Simulation summary

At the ωB97X-D3(BJ) level, the transition state of the gas-phase silylation Co(tmeda)Cl2 + SiH2Cl2 → Co(SiHCl2)(tmeda)Cl + HCl (quartet path; tmeda: tetramethylethylenediamine) shows a Co-Cl distance (breaking bond) of 2.75 Å, a bond order (Mayer) of the Co–Cl bond undergoing cleavage of 0.34, a H-Si distance (breaking bond) of 1.73 Å, a bond order (Mayer) of the H–Si bond undergoing cleavage of 0.37, a forming Co–Si bond length of 2.59 Å and a Mayer bond order of the developing cobalt–silicon bond of 0.51.